Computed values

With AM05, we obtain for Zr₆RuTe₂ (space group No. 189) a calculated bandgap of 0.00 eV. Calculations on KAgZrF₆ (space group No. 149) with HSE06 yield a calculated largest spacing between adjacent energy levels near the Fermi level of 5.465 eV and a calculated HOMO-LUMO gap of 5.465 eV. Calculations on a (100) film of SrIn2Bi (about 10 Å thick (on the ordered crystal's own axes), with Al for the outermost In) with r²SCAN yield a workfunction of 4.02 eV. With PBEsol, we obtain for indium on the bismuth site (In_Bi) in Y₆CuBi₂ (space group No. 157) (1 in 6) (remark: doubtful: two programs disagree under PBEsol) a DOS within ~0.4 eV of EF of 1.229 states/eV per atom and a total spin moment per cell of 7.725 μB. With HSE06, we obtain for a neutral Ga vacancy in Mg7In2Ga (space group P3m1) (70-atom cell) a DOS within ~0.4 eV of EF of 0.322 states/eV per atom. With optB88-vdW, we obtain for YPd₂Zn₄ (100) (space group No. 136) (7.3 Å film) (remark: doubtful: it includes the strain energy of another functional's geometry) an E_surf of 1.47 J m⁻². Calculations on a neutral palladium vacancy (V_Pd) (next to 10 Cu and 2 Pd) in Pd₃Cu₅ (space group No. 65) (32-atom cell, Cu-rich) with r²SCAN yield a defect formation energy of 1.29 eV. With r²SCAN, we obtain for a neutral silicon vacancy (V_Si) in CaSiF₆ (space group No. 225) (32-atom cell) a total spin moment per cell of 4 μB and a maximum atom-resolved spin moment of 0.667 μB. With PBEsol, we obtain for Ca₂Pd₆As₃ (10-10) (space group No. 189) (6.3 Å film) an E_surf of 1.04 J m⁻². Calculations on Ti₂NbRu₆Al₃ (10-10) (space group No. 164) (11.1 Å film) with optB86b-vdW yield a workfunction of 4.39 eV. With rVV10, we obtain for Zr substituting for Ta in 2H-TaS2 (space group P63/mmc) (1 in 8) a substitution energy E_sub of -0.72 eV. Calculations on Ag₃Ga₂ (0001) (space group No. 148) (10.7 Å film) with MS-PBEl yield a workfunction of 3.89 eV. With PBEsol, we obtain for antimony on the germanium site (Sb_Ge) in Cu₂GeSSe₂ (space group No. 8) (1 in 5) a DOS within ~0.4 eV of EF of 0.279 states/eV per atom. Calculations on lead on the tin site (Pb_Sn) (site 2 of 6) in Sn₃GeSi₂ (space group No. 8) (1 in 18) with GAM (remark: doubtful: it includes the strain energy of another functional's geometry) yield a substitution energy E_sub of 0.81 eV. Calculations on a neutral Au vacancy (site 4 of 7) in PdAu14In (space group Amm2) (32-atom cell) with r²SCAN yield a mean radial shift ⟨Δr⟩ of the defect's first neighbours (negative if inward) of -0.053 Å and a maximum host-atom displacement of 0.120 Å. With LDA, we obtain for VSn₂ (0001) (space group No. 181) (4.9 Å film) a workfunction of 4.52 eV.